First-principles data

r²SCAN+rVV10 predicts that NaBiS2 (space group C2/c) has a formation enthalpy of -0.89 eV atom⁻¹.